Simulation summary

Formula  Space group  Case  Functional  Remark  E_f [eV]
ordered NbWGe1.5Si2.5  Pmm2, No. 25  neutral antisite Nb on the W sublattice (Nb_W) (next to 6 Ge and 4 Si), supercell size: 24 atoms, reference: pure elements  PBEsol  -  -0.69
Hf2Ti4In2C  I4/mmm  neutral Hf interstitial, 36-atom cell, from the pure elements  PBEsol  -  4.19
MoVS4  -  neutral S vacancy (next to 2 Mo and 1 V) in a sheet, 36-atom cell, from the pure elements  LDA  doubtful: it includes the strain energy of another functional's geometry  2.71
MgRuO4  Pnc2, No. 30  neutral antisite Ru on the Mg sublattice (Ru_Mg), supercell size: 24 atoms, reference: pure elements  TM  doubtful: it includes the strain energy of another functional's geometry  2.21
SnGe2Si3N8  R-3m  neutral Sn-on-Si antisite, 28-atom cell, from the pure elements  HSE06  doubtful: it includes the strain energy of another functional's geometry  4.36
HfGaAl2  I4/mmm  neutral Hf-on-Al antisite, 36-atom cell, from the pure elements  r²SCAN  -  1.22
TaMo3S7Se  P3m1  neutral Se vacancy, 48-atom cell, from the pure elements  SCAN+rVV10  doubtful: it includes the strain energy of another functional's geometry  2.85
Cu2PtC6N8H6  P-3m1, No. 164  neutral missing Cu atom (v_Cu), supercell size: 69 atoms, reference: pure elements  rVV10  doubtful: the cell isn't fully relaxed  2.16
Zr4C2SbS  P-6m2, No. 187  neutral missing Zr atom (v_Zr) (site 2 of 2), supercell size: 32 atoms, reference: pure elements  PBEsol  -  4.50
PtCu2Al2  P3m1  neutral Al vacancy (8-fold site), 30-atom cell, from the pure elements  HSE06  doubtful: it includes the strain energy of another functional's geometry  1.91
ordered MoS1.75Te0.25  Cm, No. 8  neutral missing Mo atom (v_Mo) (site 2 of 4), supercell size: 24 atoms, reference: pure elements  rVV10  -  4.52
KNa2YI6  R3, No. 146  neutral missing Na atom (v_Na) (site 1 of 2), supercell size: 30 atoms, reference: pure elements  SevenNet-l3i5+D3(BJ) (machine-learned potential)  -  1.90
In6P2As3Sb  P1, No. 1  neutral missing P atom (v_P) (site 2 of 2), supercell size: 24 atoms, reference: pure elements  BEEF-vdW  doubtful: it includes the strain energy of another functional's geometry  1.82
Al6PAs3Sb2  Pm, No. 6  neutral interstitial Li (Li_i), supercell size: 24 atoms, reference: pure elements  r²SCAN  -  0.46
CaY8  I4/mmm, No. 139  neutral missing Y atom (v_Y) (next to 2 Ca and 10 Y), 27-atom host supercell, Y-rich regime  PBEsol  -  1.56
K2YSbS4  P2/m, No. 10  neutral antisite Y on the K sublattice (Y_K) (site 1 of 2), supercell size: 32 atoms, reference: pure elements  PBEsol  -  0.18